Calculated properties

* hexagonal Sb2Te: r2SCAN transport spin polarisation Pt (negative for minority spin) 0.00 %, minimum plasma frequency over all directions 0.89 eV, max. eigenvalue of the ωp tensor 1.57 eV, resistivity–MFP product 181.2 10⁻¹⁶ Ω m², ρ0λ along the optimal transport axis 141.8 10⁻¹⁶ Ω m², resistivity–mean free path product along the least favorable axis 407.1 10⁻¹⁶ Ω m²